Simulation summary

| Compound | Space group | Case | Functional | Conduction band minimum below the vacuum level [eV] |
|---|---|---|---|---|
| (11-20) trigonal In3 P2 Sb1 surface | P3m1 | 4.4 Å film | hybrid DFT (HSE06) | 3.4 |
| orthorhombic Al1 Ga2 N3 | Fmm2 | two-dimensional structure, 3 layers | DFT (LDA) | 3.7 |
| (110) 3C-SiC surface | - | 9.2 Å film, hydrogen-capped | DFT (r2SCAN) | 2.9 |
| Co1 I2 | - | two-dimensional structure | DFT-PBE | 5.3 |